crystal	space group	method	remark	formation energy per atom [eV/atom]	observed
Sb4Se3	#62	r²SCAN+D3(BJ)	-	-0.12	-
NbPd4	#87	PET-OMat-S (machine-learned potential)	-	-0.37	-
pyrite-type TiO2	-	r²SCAN	-	-3.11	TiO2 (rutile, P42/mnm): formation enthalpy -944 kJ/mol (298 K)
CaNiSn	#129	HSE	-	-0.48	-
LaAgMg3In2	P-4m2	r²SCAN	-	-0.28	-
CaPtSiN	P4/nmm	TPSS	-	-1.05	-
BaCu2Sn2	#12	r²SCAN+SOC	-	-0.38	-
NaCdIrH6	F-43m	BLYP+D3(BJ)+SOC	-	-0.19	-
CaTlInBr4	Cm	r²SCAN	-	-1.58	-
Au2HgGeS2Te2	#5	optB88-vdW	-	-0.15	-
Al6P5As	#21	PET-MAD-S 1.6 (machine-learned potential)	-	-0.71	-
chalcopyrite AuInTe2	-	optB88-vdW	-	-0.16	-
Ta4C3Si	#25	optB88-vdW	-	-0.12	-
Ni2SnSb	P-6m2	GGA-PBEsol	-	-0.33	-
chalcopyrite ZnSiP2	I-42d	SevenNet-l3i5 (machine-learned potential)	-	-0.33	formation enthalpy -123.9 kJ/mol, or -0.321 eV/atom
CuAlS2	#156	r²SCAN+D4	doubtful: it includes the strain energy of another functional's geometry	-0.89	-
MgCd2Pd3Zn2	#71	r²SCAN	-	-0.44	-
LaYTe2F2	P2/m	PET-MAD-S 1.6 (machine-learned potential)	-	-2.92	-
Ga3Al2N4Sb	R3m	r²SCAN	-	-0.78	-
ordered WSi0.75Ge0.25	#12	GGA-PBEsol	doubtful: it relaxed to a cell whose proportions differ from the given one's by over 8%	0.04	-
Zr2PdSi2	#71	MACE-MPA-0 (machine-learned potential)	-	-0.94	-
HfSe2Br2	#12	MACE-MPA-0+D3(BJ) (machine-learned potential)	-	-1.28	-
La2Ir2Zn	Immm	LDA	doubtful: it includes the strain energy of another functional's geometry	-0.61	-
ordered In0.6Ga0.4N	#119	GGA-PBEsol	doubtful: two programs disagree under PBEsol	-0.18	-
BeCdSe2	#26	LAK	doubtful: it includes the strain energy of another functional's geometry	-0.77	-
Pt2CuAu	#139	LDA	doubtful: it includes the strain energy of another functional's geometry	0.03	-
CaLa2Ga3	P4/mmm	SevenNet-0 (machine-learned potential)	-	-0.53	-
Ru2Co2Ni	P2/m	GGA-PBEsol	-	0.16	-
Ti4SiCN2	#25	PET-OMat-S (machine-learned potential)	-	-0.81	-
PrRhSi	#129	SevenNet-0 (machine-learned potential)	-	-0.94	-
Ca2LaNbO6	#12	SevenNet-l3i5+D3(BJ) (machine-learned potential)	-	-3.05	-
KCaAs	P4/nmm	PET-MAD-S 1.6 (machine-learned potential)	-	-1.05	-